Computed values

Q: What does r2SCAN+rVV10 give for monoclinic BrInO3Te (P2_1/c, #14)?
A: The net spin moment is 0.0 Bohr magnetons per atom.

Task: estimate the DFT-r2SCAN result for LaCrSe3 (Pnma).
Answer: net spin moment 0.0 Bohr magnetons per atom

Q: What does r2SCAN+U give for Ba4Cu3CrO8 (P42/mmc)?
A: The net spin moment is 0.0 Bohr magnetons per atom.

Q: What does r2SCAN+D4 give for monoclinic AlBrSe (P2_1/c, #14)?
A: The net spin moment is 0.0 Bohr magnetons per atom.

Q: What does r2SCAN+rVV10 give for cubic AlLiPdZr (F-43m, #216)?
A: The net spin moment is 0.0 Bohr magnetons per atom.

Q: What does DFT-r2SCAN give for hexagonal NbPbSe2 (P-6m2, #187)?
A: The net spin moment is 0.0 Bohr magnetons per atom.

Q: What does r2SCAN+U give for LiMn2Ti3O8 (C2/m)?
A: The net spin moment is 0.0 Bohr magnetons per atom.

Q: What does r2SCAN+U give for monoclinic AsMnO4 (C2/c, #15)?
A: The net spin moment is 0.7 Bohr magnetons per atom.

Q: What does DFT-r2SCAN give for orthorhombic AlF6Lu (C222_1, #20)?
A: The net spin moment is 0.0 Bohr magnetons per atom.

Q: What does r2SCAN+U give for tetragonal Cr2O6Te (P4_2/mnm, #136)?
A: The net spin moment is 0.0 Bohr magnetons per atom.

Q: What does DFT-r2SCAN give for cubic perovskite Cl3MnTl?
A: The net spin moment is 0.0 Bohr magnetons per atom.

Q: What does DFT-PBE give for NaTl2CrF6 (Fm-3m)?
A: The net spin moment is 0.3 Bohr magnetons per atom.

Q: What does DFT-r2SCAN give for triclinic Cl3Cs2I3Th (P1, #1)?
A: The net spin moment is 0.0 Bohr magnetons per atom.

Task: estimate the HSEsol result for LiCd2AlS4 (P-3m1).
Answer: net spin moment 0.0 Bohr magnetons per atom

Q: What does r2SCAN+rVV10 give for rhombohedral BiCaCl2 (R-3m, #166)?
A: The net spin moment is 0.0 Bohr magnetons per atom.

Task: estimate the DFT-r2SCAN result for CdTl3 (Pm-3m).
Answer: net spin moment 0.0 Bohr magnetons per atom

Task: estimate the r2SCAN+U result for rhombohedral B2FeO4 (R-3, #148).
Answer: net spin moment 0.0 Bohr magnetons per atom

Q: What does DFT-r2SCAN give for trigonal Al3Mo2 (P-3m1, #164)?
A: The net spin moment is 0.0 Bohr magnetons per atom.

Q: What does DFT-PBE give for MgHfO3 (R-3)?
A: The net spin moment is 0.0 Bohr magnetons per atom.

Q: What does r2SCAN+rVV10 give for trigonal Li2MnO6Te (P-31c, #163)?
A: The net spin moment is 0.0 Bohr magnetons per atom.

Task: estimate the DFT-r2SCAN result for BaInPbH (P3m1).
Answer: net spin moment 0.0 Bohr magnetons per atom

Task: estimate the r2SCAN+U+rVV10 result for triclinic FeI4Rb (P-1, #2).
Answer: net spin moment 0.0 Bohr magnetons per atom

Task: estimate the DFT-r2SCAN result for Rb2Ba2Ir2O9 (P-3m1).
Answer: net spin moment 0.0 Bohr magnetons per atom

Q: What does DFT-r2SCAN give for orthorhombic HfO4Sr2 (Cmce, #64)?
A: The net spin moment is 0.0 Bohr magnetons per atom.

Task: estimate the DFT-r2SCAN result for Zr3Sn (Pm-3m).
Answer: net spin moment 0.0 Bohr magnetons per atom

Q: What does r2SCANh give for Lu2ZnTiO6 (P21/c)?
A: The net spin moment is 0.0 Bohr magnetons per atom.

Task: estimate the r2SCAN+rVV10 result for H2TeO4 (Pc).
Answer: net spin moment 0.0 Bohr magnetons per atom

Q: What does DFT-r2SCAN give for hexagonal Mn6Sn6Zr (P6/mmm, #191)?
A: The net spin moment is 0.0 Bohr magnetons per atom.

Task: estimate the DFT-r2SCAN result for monoclinic F7IrKPd (C2/c, #15).
Answer: net spin moment 0.0 Bohr magnetons per atom

Q: What does r2SCAN+rVV10 give for TmBi2O4Cl (P4/mmm) (remark: 4f moments left out)?
A: The net spin moment is 0.0 Bohr magnetons per atom.

Task: estimate the DFT-r2SCAN result for triclinic Fe3O12PdSm4 (P-1, #2) (remark: 4f moments left out).
Answer: net spin moment 0.2 Bohr magnetons per atom

Q: What does DFT-r2SCAN give for cubic Ba2FeO6Ru (Fm-3m, #225)?
A: The net spin moment is 0.0 Bohr magnetons per atom.